Calculated properties

| compound | case | method | remark | result |
|---|---|---|---|---|
| Re substituted at the Zr position in non-crystalline Zr$_{41}$Si$_{11}$N$_{48}$ | unweighted average over sites | r2SCAN meta-GGA | not checked against measurements; a learned potential made the glass; some hops don't start from their lowest state; sites were chosen for an easy hop of the host's atom | binding energy to a neighboring Zr vacancy (positive = attractive) -0.27 eV; jump barrier into an adjacent zirconium vacancy 1.77 eV; ΔQ relative to Zr self-diffusion (ΔE$_m$ − E$_b$, vacancy mechanism, E$_b$ > 0 for attraction) -0.32 eV |
| Ga substituted at the Zr position in non-crystalline Zr$_{41}$Si$_{11}$N$_{48}$ | unweighted average over sites | RPBE on r2SCAN geometries | not checked against measurements; a learned potential made the glass; some hops differ from the host atom's; sites were chosen for an easy hop of the host's atom | binding energy to a neighboring Zr vacancy (positive = attractive) -0.04 eV; ΔQ relative to Zr self-diffusion (ΔE$_m$ − E$_b$, vacancy mechanism, E$_b$ > 0 for attraction) -0.89 eV |